| Crystal | Space group | System | Theory | Theoretical band gap [eV] | expt. |
|---|---|---|---|---|---|
| Li3As | Pm-3n | - | HSE06 | 1.53 | - |
| phenacite-type germanium(IV) nitride | - | -1% biaxial strain in the (10-10) plane | M05-2X | 7.22 | - |
| tetragonal Hf3Si2 | No. 127 | +0.5% biaxial strain in the (001) plane | HSE06 | 0.00 | - |
| trigonal K4SeS3 | No. 156 | - | DD-RSH-CAM | 3.91 | - |
| B2 ScPd | - | - | LDA | 0.00 | band gap = 0 eV (CsCl type, a metal, no gap) |
| tetragonal IrNi2InB | No. 123 | - | HSEsol | 0.00 | - |
| cubic lead disulfide (PbS2) | No. 205 | - | sX-LDA | 1.01 | - |
| rhombohedral RbIrS2 | No. 166 | - | HSE06 | 2.28 | - |
| MgCdInBi | Pmmm | -2.4% uniaxial strain along [001], other dimensions held | r²SCAN+SOC | 0.00 | - |
| trigonal HfTiSnO6 | No. 149 | at 3 GPa | HISS | 4.52 | - |
| tetragonal trilithium niobate (Li3NbO4) | No. 139 | - | HSE06 | 2.67 | - |
| hexagonal NbNiSn | No. 194 | - | PBEsol+SOC | 0.00 | - |
| tetragonal YRuRh2C | No. 123 | - | MS1 | 0.00 | - |
| rhombohedral Cs3Rb2AgSb2 | No. 166 | - | HSE06 | 1.49 | - |
| tetragonal In3AlBi4 | No. 115 | on the lattice of In3AlSb4 | HSE06 | 0.00 | - |
| cassiterite (stannic oxide) | - | -4.5% uniaxial strain along [110], other dimensions held | LDA (VWN) | 1.36 | unstrained SnO2 (rutile, P42/mnm): band gap = 3.5 eV |